Formula, Symmetry, Case, Theory, Remark, Specific surface energy [J m-2]
tetragonal SnZnCuAgSe4, I-4, (110) face, r2SCAN, may be polar, 0.43
rhombohedral In2CuPd3Mn2, R3m, (01-15) face, r2SCAN, -, 1.31
Ga8O5(BO4)(BO3)3, Cm, (010) surface, r2SCAN, -, 1.30
tetragonal AcNaS2, I41/amd, (101) face, r²SCAN+rVV10, -, 0.60
defect chalcopyrite ZnGa2Te4, I-4, (100) surface, r²SCAN+rVV10, -, 0.55
tetragonal Cu2SrBaO4, P4/mmm, (211) face, r2SCAN, -, 0.99
Sb2C4O5F12, C2/c, (111) surface, r²SCAN+D4, -, 0.11
tetragonal AlCo4Mn3, I4/mmm, (211) face, r2SCAN, -, 2.40
rhombohedral RuCa3LiO6, R-3c, (11-20) face, r2SCAN, -, 1.13
2H-PbI2, -, (0001) face, r²SCAN+rVV10, -, 0.10
Ba3SrSb2O9, P-1, (011) surface, r2SCAN, perhaps lowered by a distortion, 1.03
orthorhombic UFeO4, Pbcn, (001) face, r2SCAN, -, 1.07
orthorhombic Zn2HgTe2S, Cmc21, (010) face, r²SCAN+rVV10, -, 0.35
trigonal Ba2H3Br, P-3m1, (11-20) face, r2SCAN, -, 0.45
FeCrTeO6, P42nm, (100) surface, r²SCAN+U, -, 1.43
orthorhombic Ga5Rh3Tb2, Ibam, (011) face, r2SCAN, -, 1.46